We ran r2SCAN+rVV10 on the strontium lead telluride Sr₄PbTe₅ (I4/mmm, tetragonal) and found that its electron DOS mass m_de is 0.83 m_0, its CB effective density of states at 300 K is 1.9e+19 cm^-3, its energy difference between the first and second conduction bands is 0.32 eV, its hole effective mass is 0.28 m_0, its hole DOS mass m_dh is 1.0 m_0 and its hole effective density of states (Nv) at 300 K is 2.5e+19 cm^-3.